First-principles data

MgHfIrGa (space group F$\bar{4}$3m) | r2SCAN | bulk modulus 144 GPa
Zr$_{3}$Rh$_{2}$PdZn$_{3}$ (space group P$\bar{6}$2m) | r2SCAN | plasma frequency 3.44 eV | Fermi velocity v$_{F}$ (rms) 3.43 ×10⁵ m/s | interconnect figure of merit ρλ 15.4 ×10⁻¹⁶ Ω m² | ω$_{p}$,min 2.88 eV | ω$_{p}$,max 4.35 eV | resistivity–mean free path product along the best axis 9.94 ×10⁻¹⁶ Ω m²
ScPd9Sb2 (space group P4/mmm) | r2SCAN | density of states at the Fermi level with spin-orbit coupling 0.38 per eV per atom
WNiIr (space group Imm2) | r2SCAN | W 5d PDOS per atom integrated over occupied states 4.9 | barycentre of the filled part of the W 5d band referenced to the Fermi energy -3.33 eV | Ni 3d PDOS per atom integrated over occupied states 8.8 | barycentre of the filled part of the Ni 3d band referenced to the Fermi energy -1.90 eV | Ir 5d PDOS per atom integrated over occupied states 7.9 | barycentre of the filled part of the Ir 5d band referenced to the Fermi energy -3.65 eV